Simulation summary

Q: What does DFT (r2SCAN) give for tetragonal ordered Mg$_{0.5}$Zn$_{0.5}$O in I-42d?
A: The electronic permittivity by r2SCAN is 3.43.

Task: estimate the DFT-PBEsol result for orthorhombic Cu$_5$Sn$_2$ in Cmcm.
Answer: energy of formation -0.01 eV per atom

Q: What does DFT (r2SCAN) give for orthorhombic BBi$_2$O$_5$ in Cmc2$_1$?
A: The spin polarisation of the current, negative for the minority spin is 0.00 %, the lowest plasma frequency of any direction is 1.23 eV, the highest plasma frequency of any direction is 2.98 eV, the resistivity times mean free path is 30.9 10⁻¹⁶ Ω m², the resistivity times mean free path, along the best axis is 15.6 10⁻¹⁶ Ω m² and the resistivity times mean free path, along the worst axis is 94.3 10⁻¹⁶ Ω m².

Task: estimate the hybrid DFT (HSE06) result for stannite-type CdCu$_2$SiTe$_4$.
Answer: net moment 0.00 μB per atom

Task: estimate the DFT (r2SCAN) result for orthorhombic PtTa in Pmma.
Answer: shear modulus 113 GPa and Young's modulus 297 GPa

Task: estimate the r2SCAN+U result for the trigonal potassium nickel(IV) periodate (2-1-12) surface in P312 (no spin).
Answer: surface energy 0.70 J/m²

Q: What does DFT-PBEsol give for monoclinic ordered SiTe$_{0.5}$Se$_{0.5}$ in Pm (wavelength: 633, thickness: 10)?
A: The yellowness b* is 10, the chroma C* is 10, the share of sunlight that a flat surface absorbs is 28 %, the transmittance of daylight through a film 10 nm thick is 15 %, the width of the hyperbolic range of photon energy is 0.00 eV and the contrast of the reflectance between polarisations at 633 nm is 2 points.

Q: What does DFT (r2SCAN) give for C14 Laves phase ScTc$_2$ in P6$_3$/mmc?
A: The density is 7.95 g/cm³, the energy above competing phases is -109 meV/atom, the cohesive energy is 5.83 eV/atom and the states at Fermi level is 1.04 per eV per atom.

Q: What does ensemble Monte Carlo (on r2SCAN's valleys corrected by HSE06) give for Zn2TeS in Cm?
A: The fall of the electrons' velocity between the field of its maximum and twice that field is 22 %, the maximum drift velocity of electrons is 1.56 10⁷ cm/s, the field at which electrons reach 90% of their maximum velocity is 29 kV/cm, the electron mobility along the field by Monte Carlo is 660 cm²/(V s), the field at the electrons' peak velocity is 40 kV/cm and the mean energy of electrons at 100 kV/cm is 0.758 eV.

Q: What does DFT (r2SCAN) give for monoclinic Al$_2$Ca$_3$N$_4$ in C2/c?
A: The density is 3.21 g/cm³, the energy above competing phases is -10 meV/atom and the cohesive energy is 4.96 eV/atom.
In the lab, Al2Ca3N4 (monoclinic, second polymorph) shows a density of 3.166 g/cm³ (single crystal, calculated from X-ray cell).

Q: What does Boltzmann equation in r2SCAN, with Zn's mass set to 24.3 give for Mg2ZnS3 in Cc (temperature: 300, mass of: Zn, mass: 24.3)?
A: The share of the heat-carrying phonons' scattering that is by four-phonon collisions at 300 K by the Boltzmann equation in r2SCAN, with one element's mass changed is 12.3 %, the free path beyond which half of the heat is carried at 300 K by the Boltzmann equation in r2SCAN, with one element's mass changed is 74.6 nm, the lattice thermal conductivity along a at 300 K by the Boltzmann equation in r2SCAN, with one element's mass changed is 29.62 W/(m K), the lattice thermal conductivity along b at 300 K by the Boltzmann equation in r2SCAN, with one element's mass changed is 26.94 W/(m K) and the lattice thermal conductivity along c at 300 K by the Boltzmann equation in r2SCAN, with one element's mass changed is 29.00 W/(m K).

Q: What does DFT-PBEsol give for the orthorhombic Cr$_2$Nb$_4$Si$_5$ (010) surface in Ibam (no spin)?
A: The surface energy is 2.25 J/m².

Task: estimate the DFT (r2SCAN) result for tetragonal BrSV in I-4m2.
Answer: bulk modulus 39 GPa

Task: estimate the AMSET without the carriers' screening of phonons (r2SCAN's bands fitted to HSE06's, with spin-orbit coupling) result for chalcopyrite copper aluminium disulphide.
Answer: share of polar phonons in the pure crystal's scattering of electrons at 600 K 95 %, ratio of the best axis's peak power factor with electrons at 600 K by AMSET to the worst axis's at that doping 1.2, peak power factor with electrons at 600 K by AMSET along the best axis 26.2 μW/(cm K²), conductivity with 10¹⁹ electrons per cm³ at 600 K by AMSET 66 S/cm and mobility with 10¹⁹ electrons per cm³ at 600 K by AMSET 41 cm²/(V s)

Task: estimate the DFT (r2SCAN) result for orthorhombic Cu$_6$LaPd$_6$ in Immm.
Answer: energy of formation -0.34 eV per atom

Q: What does DFT (r2SCAN) give for the orthorhombic Al$_2$InP$_3$ (110) surface in Cmc2$_1$?
A: The surface energy is 0.82 J/m².

Task: estimate the DFT (r2SCAN) result for monoclinic Ga$_4$O$_8$Sn in C2/m.
Answer: lattice thermal conductivity in its best direction at 300 K by the Boltzmann equation in r2SCAN 20.32 W/(m K)

Task: estimate the DFT (r2SCAN) result for tetragonal Mg$_3$MnTe$_4$ in P-4m2.
Answer: net moment 0.00 μB per atom

Q: What does DFT (r2SCAN) give for orthorhombic O$_7$Sn$_2$Sr$_3$ in Cmc2$_1$?
A: The density is 5.96 g/cm³, the energy above competing phases is 0 meV/atom and the cohesive energy is 5.23 eV/atom.

Task: estimate the DFT (r2SCAN) result for cubic BiCTi$_3$ in Pm-3m.
Answer: shear modulus 38 GPa and Young's modulus 105 GPa

Task: estimate the r2SCAN with the gap of HSE06, with independent particles result for monoclinic AuFHgTe in P2$_1$/m.
Answer: highest principal refractive index at 1550 nm 3.12

Task: estimate the DFT (r2SCAN) result for Mn4Co3 in I4/mmm.
Answer: largest atomic moment 3.29 μB, magnetisation 0.00 T, size of the spin polarisation at Fermi level 0.00 % and lead of parallel spins over the best other order -80 meV per magnetic atom

Task: estimate the ensemble Monte Carlo (on r2SCAN's valleys corrected by HSE06) result for chalcopyrite copper aluminum selenide.
Answer: drift velocity of electrons at 20 kV/cm 1.696 10⁷ cm/s

Task: estimate the r2SCAN+U result for orthorhombic FeO$_5$SbSr in Pbam.
Answer: calculated least direct gap 2.16 eV and calculated band gap with spin-orbit coupling 2.06 eV

Q: What does DFT (r2SCAN) give for trigonal Nb$_2$CH in P3m1?
A: The energy of formation is -0.56 eV per atom.

Task: estimate the r2SCAN+rVV10 result for the monoclinic palladium(II) selenate (110) surface in C2/c.
Answer: ionization potential 6.96 eV

Q: What does hybrid DFT (HSE06) give for triclinic O$_{12}$Te$_3$W in P-1?
A: The lattice thermal conductivity along a at 300 K by the Boltzmann equation in HSE06 is 28.83 W/(m K), the lattice thermal conductivity along b at 300 K by the Boltzmann equation in HSE06 is 33.49 W/(m K), the lattice thermal conductivity along c at 300 K by the Boltzmann equation in HSE06 is 27.98 W/(m K), the free path beyond which half of the heat is carried at 300 K by the Boltzmann equation in HSE06 is 57.7 nm, the mean lattice thermal conductivity with one isotope of each element at 300 K by the Boltzmann equation in HSE06 is 30.53 W/(m K) and the share of the heat-carrying phonons' scattering that is by four-phonon collisions at 300 K by the Boltzmann equation in HSE06 is 2.9 %.

Q: What does r2SCANh give for orthorhombic MoO$_5$Zr in Pnma?
A: The energy of formation is -2.70 eV per atom.

Task: estimate the MPB, on r2SCAN with the gap of HSE06 result for orthorhombic La$_2$O$_5$Ra$_2$ in Cmce.
Answer: shortest wavelength at which a waveguide's dispersion is anomalous 593 nm

Task: estimate the Boltzmann equation in r2SCAN result for tetragonal ordered ZnSe$_{0.2}$S$_{0.8}$ in I-4m2.
Answer: share of the lattice thermal conductivity that is tunnelling between modes at 300 K by the Boltzmann equation in r2SCAN 1.06 %, ratio of the best direction's lattice thermal conductivity to the worst's at 300 K by the Boltzmann equation in r2SCAN 1.33, lattice thermal conductivity in its worst direction at 300 K by the Boltzmann equation in r2SCAN 14.87 W/(m K), mean width of the phonons, as a share of their frequency, at 300 K by the Boltzmann equation in r2SCAN 1.63 % and mean lattice thermal conductivity at 300 K by the Boltzmann equation in r2SCAN 18.12 W/(m K)

Task: estimate the Boltzmann equation in r2SCAN result for monoclinic cobalt diphosphide in P2$_1$/c.
Answer: share of the lattice thermal conductivity that is tunnelling between modes at 300 K by the Boltzmann equation in r2SCAN 0.21 %, ratio of the best direction's lattice thermal conductivity to the worst's at 300 K by the Boltzmann equation in r2SCAN 1.43, lattice thermal conductivity in its worst direction at 300 K by the Boltzmann equation in r2SCAN 45.38 W/(m K), mean width of the phonons, as a share of their frequency, in r2SCAN at 300 K 0.2 % and mean lattice thermal conductivity in r2SCAN at 300 K 57.25 W/(m K)

Task: estimate the DFT (r2SCAN) result for the orthorhombic SSbSc$_2$ (110) surface in Pnma.
Answer: surface energy 0.96 J/m²